Computed values

rev-vdW-DF2 run on α-cristobalite SiO2(101) with 4.9 single silanols per nm², band of the Si-O stretch of O bonded to Al and Si (mixed with the Al-O stretch of O bonded to Al and Si; one mode per cell) at the reacting site after the step O-SiMe3* + Al2Me6 → O-Al2Me5* + SiMe4 (earlier: SiMe3(NMe2) binds at O-H and loses NMe2 as HNMe2), 1.6 nm² cell (remark: not checked against measurements; the product may have lower forms) finished: IR band intensity per simulation cell (electric field along the surface normal) = 350 km/mol
r2SCAN+rVV10 run on OH-terminated amorphous InGaZnO4 (6.9 OH nm⁻²), band of the bend of OH bonded to Ga and In (the highest in wavenumber of 3 such; one mode per cell) at the reacting site after the step O-H* + O-AlCl2* → (O)2AlCl* + HCl (earlier: AlCl3 monomer binds at O-H and loses Cl as HCl), supercell cross-section 1.2 nm² (remark: not checked against measurements; one small patch, and a learned potential made the glass; other bonds also changed, which the equation doesn't show; the product may have lower forms) finished: IR band intensity per simulation cell (electric field along the surface normal) = 3.4 km/mol
GGA-PBEsol run on InP(110), clean surface, band of the In-O stretch of O bonded to In and Mo (one mode per cell) at the reacting site after the step MoO2Cl2 → MoO2Cl* + Cl*, supercell cross-section 1.5 nm² (remark: not checked against measurements; the product may have lower forms) finished: IR band intensity per simulation cell (electric field along the surface normal) = 0.1 km/mol
rev-vdW-DF2 run on half a monolayer of O in threefold-hollow sites on Mo(110), 2×1, band of the rock of CH3 bonded to N (the highest in wavenumber of 4 such; one mode per cell) at the reacting site after the step SiMe3(NMe2) → SiMe3* + NMe2*, supercell cross-section 1.1 nm² (remark: not checked against measurements; the product may have lower forms) finished: IR band intensity per simulation cell (electric field along the surface normal) = 1.8 km/mol
GGA-PBEsol run on OH-terminated Si(111) (one OH per surface Si atom), band of the Si-O stretch of OH bonded to Si (5 modes per cell) at the reacting site before the step O-H* + MoO2Cl2 → O-MoO2Cl* + HCl, supercell cross-section 1.2 nm² (remark: not checked against measurements; an idealized termination) finished: IR band intensity per simulation cell (electric field along the surface normal) = 210 km/mol
GGA-PBEsol run on hydroxylated monoclinic HfO2(001), with 7.6 bridging OH per nm², band of the antisymmetric Hf-O stretch of OH bonded to two Hf (mixed with the symmetric Hf-O stretch of OH bonded to two Hf; Hf-O stretch of OH bonded to two Hf; 2 modes per cell) at the reacting site after the step O-H* + O-HfCl3* → (O)2HfCl2* + HCl (earlier: HfCl4 binds at O-H and loses Cl as HCl; one surface proton had also moved), 1.1 nm² cell (remark: not checked against measurements; the product may have lower forms; less sure, as it couples to atoms that were held) finished: IR band intensity per simulation cell (electric field along the surface normal) = 9.9 km/mol
GGA-PBEsol run on Si0.5Ge0.5(100) with each dimer bearing OH at its Si end and H at its Ge end, on alternating sides from dimer to dimer along the row, band of the Si-O stretch of OH bonded to Si (mixed with the bend of OH bonded to Si; motion of the slab's own bonds; 2 modes per cell) at the reacting site after the step O-H* + SiMe3(NMe2) → O-SiMe3* + HNMe2, supercell cross-section 1.2 nm² (remark: not checked against measurements; one random arrangement of the alloy; the product may have lower forms) finished: IR band intensity per simulation cell (electric field along the surface normal) = 100 km/mol
r2SCAN+rVV10 run on AlN(10-10) with 1 ML NH2 atop surface Al and 1 ML H atop surface N (one per site), band of the wag of NH2 bonded to Al (the lower in wavenumber of 2 such; 2 modes per cell) at the reacting site before the step N-H* + N-Hf(NH2)3* → (N)2Hf(NH2)2* + NH3 (earlier: HfCl4 binds at N-H and loses Cl as HCl, then NH3 replaces the grafted group's Cl with NH2, releasing HCl (three times)), supercell cross-section 0.9 nm² (remark: not checked against measurements) finished: IR band intensity per simulation cell (electric field along the surface normal) = 2.9 km/mol
GGA-PBEsol run on clean (111) surface of iridium, band of the antisymmetric deformation of CH3 bonded to N (mixed with the umbrella of CH3 bonded to N; the lower in wavenumber of 2 such; one mode per cell) at the reacting site after the step Ti(NMe2)4 → Ti(NMe2)3* + NMe2*, supercell cross-section 1.0 nm² (remark: not checked against measurements; the product may have lower forms) finished: IR band intensity per simulation cell (electric field along the surface normal) = 0.0 km/mol
rev-vdW-DF2 run on clean (111) surface of rhodium, band of the in-plane vibration of H bonded to three Rh (the lower in wavenumber of 2 such; one mode per cell) at the reacting site before the step F* + H* → HF (earlier: HF dissociates at a bond to H), supercell cross-section 1.0 nm² (remark: not checked against measurements) finished: IR band intensity per simulation cell (electric field along the surface normal) = 0.0 km/mol
GGA-PBEsol run on GaN(10-10), clean surface, band of the rock of CH3 bonded to N (mixed with the antisymmetric N-C stretch of CH3 bonded to N; the 2nd highest in wavenumber of 3 such; 10 modes per cell) at the reacting site after the step Hf(NMe2)4 → Hf(NMe2)3* + NMe2*, supercell cross-section 1.0 nm² (remark: not checked against measurements; the product may have lower forms; rough, from few k-points) finished: in-plane infrared intensity Ix + Iy per cell = 130 km/mol
GGA-PBEsol run on clean (0001) surface of ruthenium, band of the rock of CH3 bonded to three Ru (the lower in wavenumber of 2 such; one mode per cell) at the reacting site after the step OMe* → O* + CH3* (earlier: OMe is adsorbed alone), supercell cross-section 1.0 nm² (remark: not checked against measurements; the product may have lower forms) finished: IR band intensity per simulation cell (electric field along the surface normal) = 0.0 km/mol
r2SCAN+rVV10 run on OH-terminated amorphous Al2O3 (7.2 OH nm⁻²), band of the Al-O stretch of OH bonded to Al (mixed with the motion of the slab's own bonds; the higher in wavenumber of 2 such; one mode per cell) at the reacting site before the step O-H* + HfCl4 → O-HfCl3* + HCl, supercell cross-section 1.1 nm² (remark: not checked against measurements; one small patch, and a learned potential made the glass; other bonds also changed, which the equation doesn't show) finished: IR band intensity per simulation cell (electric field along the surface normal) = 48 km/mol
rev-vdW-DF2 run on 4H-SiC(0001), with one OH on each top Si atom, band of the bend of OH bonded to Si (mixed with the symmetric N-C stretch of CH3 bonded to N; the 3rd highest in wavenumber of 4 such; one mode per cell) at the reacting site after the step O-H* + Hf(NMe2)4 → O-Hf(NMe2)3* + HNMe2, 1.0 nm² cell (remark: not checked against measurements; an idealized termination; the product may have lower forms) finished: IR band intensity per simulation cell (electric field along the surface normal) = 48 km/mol
GGA-PBEsol run on β-Si3N4(10-10) with 4.5 NH2/nm² and 4.5 NH/nm², band of the bend of NH bonded to two Si (2 modes per cell) at the reacting site before the step N-H* + Hf(NMe2)4 → N-Hf(NMe2)3* + HNMe2, supercell cross-section 1.3 nm² (remark: not checked against measurements) finished: IR band intensity per simulation cell (electric field along the surface normal) = 0.6 km/mol
GGA-PBEsol run on H-terminated Ge(111) (one H per surface Ge atom), band of the Ge-Si stretch of Si bonded to three C and Ge (mixed with the skeletal bend at Si bonded to three C and Ge; one mode per cell) at the reacting site after the step Ge-H* + SiMe3(NMe2) → Ge-SiMe3* + HNMe2, supercell cross-section 1.2 nm² (remark: not checked against measurements; the product may have lower forms) finished: IR band intensity per simulation cell (electric field along the surface normal) = 2.9 km/mol